DFT results

When Ga3PAsSb (P3m1) ((0001)-plane biaxial strain: -0.75%) is calculated with PBEsol, the strain energy is 1.378 meV atom⁻¹ and the average in-plane stress (tensile positive) is -1.131 GPa.
When Hf4TaC2N3 (R-3m) (+2.4% biaxial (0001) strain at constant perpendicular cell length) is calculated with PBEsol (remark: doubtful), the strain energy is 25.81 meV atom⁻¹.
When Cu3Pt2Co3 (P4mm) (sheared by +5.4% between the [001] and [110] axes) is calculated with EAM (force field), the strain energy is 9.075 meV atom⁻¹ and the τ_shear is 4.567 GPa.
We ran PBEsol on ZnCd2Te3 (P3m1) ((0001)-plane biaxial strain: -1.2%) and found that its strain energy is 2.433 meV atom⁻¹ and its average in-plane stress (tensile positive) is -0.925 GPa.